Au2InTe [P4/mmm]; r²SCAN; nearest neighbours (Au–In): 2.85 Å; nearest neighbours (Au–Te): 2.85 Å
monoclinic MgBi₂ [C2/m]; r2SCAN+rVV10; nearest neighbours (Mg–Bi): 3.07 Å
LaNi4Ir [Cmmm]; r²SCAN; nearest neighbours (Ni–Ni): 2.44 Å; nearest neighbours (Ni–Ir): 2.53 Å; nearest neighbours (La–Ni): 2.90 Å
monoclinic Pd₂Ag₄Au₅ [C2/m]; r²SCAN; nearest neighbours (Ag–Au): 2.78 Å; nearest neighbours (Pd–Au): 2.80 Å; nearest neighbours (Au–Au): 2.83 Å
orthorhombic MgGa₅ [Cmmm]; r²SCAN; nearest neighbours (Ga–Ga): 2.87 Å; nearest neighbours (Mg–Ga): 2.94 Å
orthorhombic Mg₃Ir₂Cu [Cmmm]; r²SCAN; nearest neighbours (Mg–Ir): 2.62 Å; nearest neighbours (Mg–Cu): 2.68 Å
orthorhombic HfRh₄Si₂ [Pnma]; r²SCAN; nearest neighbours (Rh–Si): 2.31 Å; nearest neighbours (Hf–Rh): 2.65 Å
rhombohedral Ni₂FeSnO₆ [R3]; r2SCAN+U; nearest neighbours (Fe–O): 1.97 Å; nearest neighbours (Ni–O): 1.99 Å; nearest neighbours (Sn–O): 2.02 Å